DFT results

- clean Cu(111) surface versus an a-SiO2 surface with 4.1 OH groups per nm², initial uptake of MoCl5 with no inhibitor, precursor pressure of 10 Pa: transition-state theory on rev-vdW-DF2//r2SCAN+rVV10 (no better than guessing on published processes) (remark: this method missed its lab check on sticking probabilities; first steps on ideal surfaces, not a film's selectivity; one patch of a glass that a learned potential made; the slab has a lower form; this approach missed its lab check on selectivity; uptake on Cu(111) may be too high; uptake on SiO2 may be too low) log10 of the Cu(111)/SiO2 uptake rate ratio at 250 °C 2.0, log10 of the Cu(111)/SiO2 uptake rate ratio at 400 °C 2.5, log10 of the Cu(111)/SiO2 uptake rate ratio at 550 °C 1.9